Simulation summary

Au<sub>2</sub>SnSb (space group Pmc2<sub>1</sub>, No. 26) | DFT (r2SCAN) (remark: doubtful: it includes the strain energy of another functional's geometry) | ΔE<sub>f</sub> 0.0 eV atom⁻¹
Ta2TiSiC4 (space group P3m1), P3m1 order with 20% unlike pairs | DFT (PBEsol) | ΔE<sub>f</sub> 0.0 eV atom⁻¹
PdNi2InSb (space group P3m1) | DFT-LDA | ΔE<sub>f</sub> -0.3 eV atom⁻¹
Mn3Co4Ni5 (space group Pmm2) | PET-OMat-S (machine-learned potential) | ΔE<sub>f</sub> 0.0 eV atom⁻¹
Sr2Sc2O5 (space group P4/mmm) | hybrid DFT (HSE06) | ΔE<sub>f</sub> -3.3 eV atom⁻¹
Sn<sub>3</sub>Pb<sub>5</sub>O<sub>8</sub> (space group I4mm, No. 107) | hybrid DFT (HSE06) (remark: doubtful: it includes the strain energy of another functional's geometry) | ΔE<sub>f</sub> -1.2 eV atom⁻¹
TiPtSe<sub>4</sub> (space group P-3m1, No. 164) | r²SCAN+D3(BJ) | ΔE<sub>f</sub> -0.9 eV atom⁻¹
Pd<sub>5</sub>CuSn<sub>4</sub> (space group P4/mmm, No. 123) | PET-OMat-S (machine-learned potential) | ΔE<sub>f</sub> -0.3 eV atom⁻¹
MnRu<sub>2</sub>PtNi<sub>4</sub> (space group P4/mmm, No. 123) | MACE-MPA-0 (machine-learned potential) | ΔE<sub>f</sub> 0.1 eV atom⁻¹
Hf<sub>2</sub>PtNiSi<sub>4</sub> (space group Pm, No. 6) | PET-OMat-S (machine-learned potential) | ΔE<sub>f</sub> -0.6 eV atom⁻¹
Ga8P2As4BiSb (space group I-42m) | PET-OMat-S (machine-learned potential) | ΔE<sub>f</sub> -0.2 eV atom⁻¹
PbSiGe2 (space group Pmm2) | SCAN (remark: doubtful: it includes the strain energy of another functional's geometry) | ΔE<sub>f</sub> 0.2 eV atom⁻¹
K<sub>2</sub>YBiS<sub>4</sub> (space group P2/m, No. 10) | DFT (r2SCAN) | ΔE<sub>f</sub> -1.6 eV atom⁻¹
H<sub>2</sub>Zn<sub>2</sub>O<sub>3</sub> (space group P-3m1, No. 164) | r²SCAN+D3(BJ) | ΔE<sub>f</sub> -1.3 eV atom⁻¹
Ti<sub>3</sub>W<sub>2</sub>Rh (space group I4/mmm, No. 139), I4/mmm order with 56% unlike pairs | DFT (r2SCAN) | ΔE<sub>f</sub> -0.3 eV atom⁻¹
TaNb<sub>2</sub>W<sub>5</sub> (space group Amm2, No. 38) | WC (remark: doubtful: it includes the strain energy of another functional's geometry) | ΔE<sub>f</sub> -0.1 eV atom⁻¹
MgPd<sub>5</sub>Sn (space group P4/mmm, No. 123) | DFT (PBEsol) | ΔE<sub>f</sub> -0.5 eV atom⁻¹
YAgTe<sub>2</sub> (space group C2/m, No. 12) | PET-OMAD-S (machine-learned potential) | ΔE<sub>f</sub> -0.9 eV atom⁻¹
Ti<sub>3</sub>MoAl<sub>2</sub> (space group P-3m1, No. 164) | RPA@r²SCAN | ΔE<sub>f</sub> -0.4 eV atom⁻¹
KScRu<sub>2</sub>O<sub>6</sub> (space group P4/mmm, No. 123) | LAK (remark: doubtful: it includes the strain energy of another functional's geometry) | ΔE<sub>f</sub> -1.7 eV atom⁻¹
Y<sub>2</sub>PdPtGa<sub>4</sub>Al<sub>8</sub> (space group I4/mmm, No. 139) | DFT (r2SCAN) | ΔE<sub>f</sub> -0.7 eV atom⁻¹
Ti<sub>4</sub>Ru<sub>5</sub>Al (space group P4/mmm, No. 123) | SCAN (remark: doubtful: it includes the strain energy of another functional's geometry) | ΔE<sub>f</sub> -0.9 eV atom⁻¹
BaMgAsF (space group P4/nmm, No. 129) | DFT (PBEsol) | ΔE<sub>f</sub> -2.1 eV atom⁻¹
VNiPd (space group Pmmn, No. 59) | DFT (PBEsol) | ΔE<sub>f</sub> -0.3 eV atom⁻¹
ordered ScTe<sub>0.75</sub>Se<sub>0.25</sub> (space group Cmmm, No. 65), Imma order with 42% unlike pairs | DFT (r2SCAN) | ΔE<sub>f</sub> -1.4 eV atom⁻¹
SnW<sub>2</sub>S<sub>8</sub> (space group P-3m1, No. 164) | vdW-DF (remark: doubtful: it includes the strain energy of another functional's geometry) | ΔE<sub>f</sub> -0.4 eV atom⁻¹
Nb<sub>3</sub>Ge<sub>2</sub> (space group P4/mbm, No. 127) | r²SCAN-L (remark: doubtful: it includes the strain energy of another functional's geometry) | ΔE<sub>f</sub> -0.4 eV atom⁻¹
ordered Cs<sub>0.5</sub>Na<sub>0.5</sub>CdP (space group P4mm, No. 99) | DFT (PBEsol) | ΔE<sub>f</sub> -0.3 eV atom⁻¹
VNbO<sub>5</sub> (space group P4/nmm, No. 129) | rev-vdW-DF2 | ΔE<sub>f</sub> -2.5 eV atom⁻¹
Tl2TeO4 (space group I4/mmm) | SevenNet-0 (machine-learned potential) (remark: doubtful: it relaxed to a cell whose proportions differ from the given one's by over 8%) | ΔE<sub>f</sub> -0.9 eV atom⁻¹
Nb<sub>7</sub>Sn (space group I4/mmm, No. 139) | AM05 | ΔE<sub>f</sub> -0.1 eV atom⁻¹
Na2AsGeH (space group P21/m) | vdW-DF-cx (remark: doubtful: it includes the strain energy of another functional's geometry) | ΔE<sub>f</sub> -0.3 eV atom⁻¹